CoSi in P213, Fe on Si's site by PBEsol + defect scattering theory (remark: not checked against measurements; only the initial slope, as a whole at.% may add far less; the functionals differ widely) => specific residual resistivity (dilute limit) 185 μΩ cm per at.%
an isolated pair of neutral Ag and In atoms, lowest electronic state found, relative to the separate atoms by scalar-relativistic r2SCAN (remark: not checked against measurements) => E_int at R = 0.35 Å 8834.8 eV, E_int at R = 0.4 Å 6093.2 eV, E_int at R = 0.45 Å 4401.4 eV, E_int at R = 0.5 Å 3277.6 eV, E_int at R = 0.6 Å 1869.5 eV, E_int at R = 0.7 Å 1070.2 eV
acid dissociation [Ni(C2H3O2)(H2O)5]⁺ ⇌ [Ni(C2H3O2)(OH)(H2O)4] + H⁺ in water, ligand, in any protonation state: acetate by ωB97M-V/SMD//B3LYP-D4 with no outer waters and a literature proton hydration energy (remark: this method missed its lab check; the method's mean absolute error on like measurements is 4.1 log units) => −log₁₀ K_a (T = 25 °C) 10.9, standard reaction free energy ΔG° at 25 °C 62.4 kJ mol⁻¹
hydrogen interstitial (H_i) in a-In-Ga-Zn-O with In:Ga:Zn = 2:1:1, -1 charge state, Ga–OH–Zn hydroxyl, d(Ga–O) = 1.91 Å, d(Zn–O) = 2.15 Å, d(H···O) = 1.73 Å to the next O by r2SCAN (remark: a learned potential made the glass; this method's wavenumbers just missed their lab check) => O-H stretching frequency in the harmonic approximation 3404 cm-1, O-H bond length 0.977 angstrom, q_Bader(H) 0.59 e
the aqueous half-reaction [MoOF3(OH)(H2O)] + H⁺ + e⁻ ⇌ [MoOF3(H2O)2] by ωB97M-V/SMD//B3LYP-D4 with 12 explicit outer waters (remark: the method's mean absolute error on like measurements is 0.19 V; a species often fell apart among outer waters) => E°_red (vs. SHE) 1.15 V
HCHO adsorbed on Al/Ni-terminated NiAl(110) by rev-vdW-DF2 => minimum bond length from adsorbed-species carbon to surface nickel 1.95 angstrom, minimum bond length from adsorbed-species oxygen to surface aluminum 1.93 angstrom, r(C–H) within the adsorbate 1.10 angstrom, r(C–O) within the adsorbate 1.46 angstrom
SiO2(101) (α-cristobalite, 4.9 single silanols/nm²), band of the wag of SiH2 bonded to two O (mixed with the Si-O stretch of OH bonded to Si; one mode per cell) at the reacting site after the step O-SiH2I* + H2O → O-SiH2(OH)* + HI (earlier: SiH2I2 binds at O-H and loses I as HI), A_cell = 1.6 nm² by r2SCAN+rVV10 (remark: such values missed their lab check in r2SCAN+rVV10; the product may have lower forms) => ν̃_harm 941 cm-1
Si vacancy near the heterointerface of Si0.75Ge0.25 coherently grown on Si(001), 4.8 Å into the Si from interface 1, at a site bonded to 4 Si by HSE06 (remark: one site in one model; this method missed its lab check) => (0/-1) charge transition level above the VBM of Si0.75Ge0.25 0.47 eV, trap level (0/-1) below E_C of Si0.75Ge0.25 0.44 eV, thermodynamic transition level ε(0/-1) relative to the Si valence band maximum 0.74 eV, E_C − E_t (0/-1, Si) 0.39 eV, (-1/-2) charge transition level above the VBM of Si0.75Ge0.25 0.62 eV, trap level (-1/-2) below E_C of Si0.75Ge0.25 0.30 eV
1T-HfS2, Si_{Hf} center by r2SCAN+rVV10 => nearest-neighbor Si-S distance (charge state +2) 2.14 angstrom, Si displacement from the ideal lattice site, charge state +2 0.71 angstrom, nearest-neighbor Si-S distance (charge state 0) 2.35 angstrom, Si displacement from the ideal lattice site, charge state 0 0.00 angstrom, nearest-neighbor Si-S distance (charge state -1) 2.36 angstrom, Si displacement from the ideal lattice site, charge state -1 0.01 angstrom
amorphous phase of InGaZnO4 (270 K/ps quench), In atom (bonded to 5 O; to 6 O without the defect; 2.37 Å from the defect) at an O vacancy (charge +2; the missing O was bonded to 1 In, 1 Ga and 2 Zn; nearest metals In at 2.4 Å, Zn at 2.4 Å, Ga at 2.6 Å, Zn at 3.0 Å and Zn at 3.2 Å) by HSE06 on r2SCAN geometries (remark: such values missed their lab check, which had only other elements; a learned potential made the glass) => ¹¹⁵In C_Q 344 MHz
fluorinated β-Ga2O3(010), with 2.9 terminal F and 8.7 bridging F per nm², band of the Ga-F stretch of F bonded to Ga (4 modes per cell), 1.4 nm² cell by PBEsol (remark: such values missed their lab check in r2SCAN+rVV10) => intensity-weighted mean harmonic frequency 669 cm-1
non-crystalline In–Ga–Zn oxide with [In]:[Ga]:[Zn] = 2:1:2, O atom (bonded to 1 In and 2 Ga; 2.43 Å from the defect) at interstitial H (charge -1; as H on metal; nearest metals In at 1.8 Å, In at 2.0 Å, In at 3.0 Å, Ga at 3.0 Å and Zn at 3.2 Å) by r2SCAN (remark: not checked against measurements; a learned potential made the glass; usually not the lowest form at this charge; without the cell's charged background, about 0.2 eV higher per unit of positive charge; with the core hole its sign may differ) => initial-state oxygen 1s core-electron binding energy minus its mean value in the film without defects 0.06 eV, ΔE_B(O 1s, initial state) with respect to the same site in the defect-free cell -0.09 eV